Crystal	Symmetry	Method	Calculated minimum direct band gap [eV]
NaTiSi2O6	P-1	DFT-HSE06	3.03